Simulation summary

formula  space group  system  theory  remark  result
NaGaGeSe4  I-4  on the lattice of AgGaGeSe4  MACE-MPA-0 (machine-learned potential)  -  polycrystalline shear modulus in the Voigt-Reuss-Hill approximation 10.87 GPa; VRH Young's modulus 29.45 GPa; elastic constant C11 44.04 GPa; elastic constant C12 25.03 GPa; elastic constant C13 31.31 GPa; elastic constant C33 42.60 GPa
GeH3BCl5PSi  P2_1/m, monoclinic  at 1 GPa  r2SCAN+rVV10  -  calculated VBM–CBM gap 3.17 eV
InSc2Al4N7  R3m, rhombohedral  biaxially strained by +2% in the (0001) plane  PET-MAD-S 1.6 (machine-learned potential)  -  E(ε) − E(0) 10.94 meV atom⁻¹; average of the two in-plane principal stresses (tension taken as positive) 6.966 GPa
Al2SSeTe  P1, triclinic  62% unlike-species pairs, P1 ordering  PBEsol  doubtful: it relaxed to a cell whose proportions differ from the given one's by over 8%  mean atomic volume 25.9 Å³ per atom
Co2Ga2Se5  P-3m1  at 3 GPa  HSE06  -  calculated VBM–CBM gap 0.00 eV
Cu5Al4  I4/mmm, tetragonal  under uniaxial strain of -3% in the [100] direction  LDA  -  DOS within ~0.2 eV of E_F 0.314 states/eV per atom
Li4CuBr5  R3m  +2% uniaxial strain along [11-20]  AM05  -  electron effective mass 0.36 m_e
Au4CuBi4  I-42m  at 4 GPa  vdW-DF3-opt1  -  DOS within ~0.2 eV of E_F 0.455 states/eV per atom